cotunnite-type CaF2 | HSE06 | theoretical energy band gap: 10.0 eV [experimental value: CaF2 (fluorite, Fm-3m): band gap = 12.0 eV]